Computed values

Q: What does transition-state theory on r2SCAN+rVV10 give for (cyclopentadienyl)tris(dimethylamido)hafnium adsorbed on a full inhibitor layer of butylphosphonic acid (bound by BuPO3H2 + OH* → PC4H10O3* + H2O; 3.3 per nm²) on OH-terminated amorphous HfO2 (6.7 OH nm⁻²) (in-plane cell area 1.19 nm²) (remark: not checked against measurements; one patch of a glass that a learned potential made; with estimated vibrations)?
A: The Arrhenius desorption activation energy of the intact molecule at 250 °C is 0.74 eV, the log10 of the desorption prefactor of the molecularly adsorbed species in s⁻¹ at 250 °C is 19.1, the 150 °C rate constant for desorption as the intact molecule, as log10(k/s⁻¹) is 10.3 and the 250 °C rate constant for desorption as the intact molecule, as log10(k/s⁻¹) is 12.0.

Task: estimate the DFT (LDA) result for perovskite SrTiO3 with 1 N for O and 1 F for O in 4 formula units (lowest arrangement found, stress-free, space group Pm, pseudocubic axes a ≤ b ≤ c) (remark: not checked against measurements; functionals give different space groups; omits the quantum motion that keeps real SrTiO3 non-polar; includes local shifts around the defects).
Answer: mean polar displacement Δ_Ti along a 0.039 Å, polar displacement parallel to b averaged over titanium sites 0.000 Å and average Ti polar off-centering along c 0.032 Å

Q: What does DFT (r2SCAN) give for interstitial F in amorphous In-Ga-Zn oxide (In:Ga:Zn = 5:1:6) (charge -1, as a fluoride ion, with F bonded to Ga at 1.98 Å, Zn at 2.30 Å) (remark: a learned potential made the glass)?
A: The ω_max of the defect (harmonic, host fixed) is 326 cm⁻¹ and the Bader partial charge on that fluorine is -0.81 e.

Task: estimate the RPBE//rev-vdW-DF2 result for C2H5* ⟶ C2H4* + H* at the Si-terminated (011) facet of IrSi (lattice constants b < a < c).
Answer: ETS − EIS, with the adsorbed reactant as initial state 1.41 eV

Q: What does r2SCAN+rVV10 give for Zn-doped monoclinic Hf0.5Zr0.5O2 (P21/c) with Zn on 3.12% of cation sites and charge-compensating vacancies on 1.56% of O sites (in-plane lattice fixed to the polar phase's (111) plane at -2% biaxial strain, most stable orientation of this phase, one Zr16Hf15ZnO63 special quasirandom structure) (remark: not checked against measurements; the monoclinic phase is strongly distorted)?
A: The mean static dielectric constant at fixed strain is 22.7, the out-of-plane static dielectric constant at constant strain, long axis about 55° and twofold axis about 55° off the film normal, the normal lying in its acute angle is 21.1, the mean electronic dielectric constant is 4.70, the minimum principal value of the static relative permittivity tensor at fixed strain is 16.5, the intermediate principal value of the clamped static dielectric tensor is 21.4 and the largest principal static εr at constant strain is 30.2.

Task: estimate the DD-PBE0 on HSE06 geometries result for a missing indium atom (VIn) in InGaZnO4 in No. 10 (Ga and Zn ordered in rows, charge 0, spin 1/2, on the In site with 6 O at a mean 2.19 Å, about C1 symmetry, nucleus: O with 2 Ga at 1.87 to 1.91 Å and 1 Zn at 2.00 Å, 2.76 Å from the atom with the most spin) (remark: the state is in doubt).
Answer: isotropic part of the ¹⁷O hyperfine tensor -3.98 MHz, axial component of the ¹⁷O hyperfine tensor, (A∥ − A_iso)/2 -3.01 MHz, ¹⁷O quadrupole coupling constant 5.17 MHz and net unpaired spin inside the atomic Voronoi polyhedron 0.015 electrons

Q: What does PBEsol on HSE06 geometries give for a magnesium–vacancy defect pair (MgIn–VIn) in c-In2O3 (charge 0, spin 1, on the In site with 6 O at a mean 2.18 Å and the In site with 6 O at a mean 2.19 Å, about C1 symmetry, nucleus: O with 1 O at 1.21 Å, with the most spin)?
A: The isotropic part of the ¹⁷O hyperfine tensor is -16.8 MHz, the axial component of the ¹⁷O hyperfine tensor, (A∥ − A_iso)/2 is 39.6 MHz, the ¹⁷O quadrupole coupling constant is -9.34 MHz and the net unpaired spin inside the atomic Voronoi polyhedron is 0.883 electrons.

Task: estimate the r2SCAN+rVV10 result for the reaction PH3(g) → PH2* + H* (dissociative adsorption) at the two atoms of one dimer (bare Ge and bare Ge) on clean Ge(001)-(2×1) under +1.5% biaxial strain (in-plane supercell area 2.64 nm²).
Answer: d(P–Ge) at the TS (bond formed) 2.36 Å, d(H–Ge) at the TS (bond formed) 1.95 Å, transition-state interatomic distance of the P–H bond broken in the reaction 1.64 Å and lower bound on the magnitude of the imaginary frequency at the transition state 882 cm⁻¹

Q: What does rev-vdW-DF2 give for CH3CH(C)CH3 adsorbed on Al/Ni-terminated NiAl(110)?
A: The minimum bond length from adsorbed-species carbon to surface nickel is 1.95 Å, the minimum bond length from adsorbed-species carbon to surface aluminum is 2.15 Å and the longest C-C bond length in the adsorbate is 1.55 Å.

Task: estimate the DFT (r2SCAN) result for F on O's site next to a vacancy of Zr in HfZrO4 in Pc (polar orthorhombic phase, Hf and Zr in alternate (001) planes, charge -3, on the O site with 2 Zr at 2.04 to 2.16 Å and 1 Hf at 2.13 Å) (remark: such values missed their lab check, which had only other elements; the frozen core may make Hf's shifts 10 to 20% too large).
Answer: initial-state ΔBE(Hf 4f) vs. defect-free crystal (single atom at r = 2.8 Å from defect center) -0.18 eV and initial-state ΔBE(Hf 4f) vs. defect-free crystal (single atom at r = 4.1 Å from defect center) -0.73 eV

Q: What does r2SCAN+rVV10//PBE0-D3(BJ) give for the gas-phase reaction CH3CCN(CH3)CH3 → CH3N(CH3)CCCH2 + H (remark: not checked against measurements)?
A: The molar enthalpy of reaction at 298 K is 335.0 kJ mol⁻¹.

Task: estimate the r2SCAN+rVV10 result for Pca2₁ HfO2 with Ba on 3.12% and Nb on 6.25% of the cation sites (σ = 0, Hf29Nb2BaO64 SQS (one configuration), monodomain, direction 1 = longest axis, direction 3 = +P defined from the fluorite structure) (remark: not checked against measurements).
Answer: e33 piezoelectric coefficient -1.50 C/m², e31 piezoelectric coefficient -1.92 C/m², e32 piezoelectric coefficient -1.57 C/m², e15 piezoelectric coefficient -0.22 C/m² and e24 piezoelectric coefficient 0.76 C/m²

Q: What does HSE06 on r2SCAN geometries give for a Ga atom (bonded to 5 O; 3.85 Å from the defect) at an O vacancy holding one H (charge -1; as H on metal; the missing O was bonded to 1 In and 3 Ga; nearest metals Ga at 1.5 Å, Ga at 2.1 Å, Ga at 2.1 Å, In at 2.3 Å and In at 3.5 Å) in amorphous In-Ga oxide (In:Ga = 1:5) (remark: such values missed their lab check; a learned potential made the glass; metals trap two of the electrons, and in HSE06 such forms are almost never as stable as charge +1; the sign means little, as η is near 1)?
A: The gallium-71 quadrupolar coupling C_Q is -12.9 MHz.

Task: estimate the B2GP-PLYP-D3(BJ)//ωB97X-D3(BJ) result for the SiHFI + Br⁺ + 2e⁻ channel in the electron ionization of gas-phase SiHFBrI (remark: not checked against measurements).
Answer: thermochemical reaction threshold ΔE(0 K) 15.61 eV

Task: estimate the rev-vdW-DF2 result for NH2 on Cp-precovered Rh(111) (1.9 Cp/nm²) (slab cell with a surface area of 1.57 nm²).
Answer: minimum bond length from adsorbed-species nitrogen to surface rhodium 2.07 Å and N–H bond length in the adsorbate 1.02 Å

Task: estimate the optB86b-vdW result for an antiparallel bilayer of CdI2-type ZnCl2 on H-MoTe2 in AbA BaC stacking (anion positions in capital letters, lowest plane first, strained to remove the lattice mismatch) (remark: not checked against measurements).
Answer: valence band edge referenced to the upper vacuum level -4.922 eV and conduction band edge with respect to the vacuum level above the slab -3.781 eV